Within harmonic transition-state theory on rev-vdW-DF2, dissociation of adsorbed RhO(acac) into adsorbed RhO and adsorbed acetylacetonate on the (211) surface of Rh (acac: acetylacetonate) (remark: this method missed its lab check on barriers) is found to have a log10 k_fwd (s⁻¹) at 200 °C of 8.7, a log10 k_fwd (s⁻¹) at 300 °C of 9.3, a log10 k_fwd (s⁻¹) at 400 °C of 9.7 and a 300 °C reverse rate constant per site at unit coverages, log10(k/s⁻¹) of 8.1.

Within harmonic transition-state theory on RPBE//rev-vdW-DF2, the reaction CH2CC* → CH2C* + C* on Al-terminated Al3Ti(110) (remark: the saddle has no imaginary mode on a rigid slab) is found to have a log10 k_fwd (s⁻¹) at 200 °C of 0.5, a log10 k_fwd (s⁻¹) at 300 °C of 2.7, a log10 k_fwd (s⁻¹) at 400 °C of 4.1 and a 300 °C reverse rate constant per site at unit coverages, log10(k/s⁻¹) of 8.5.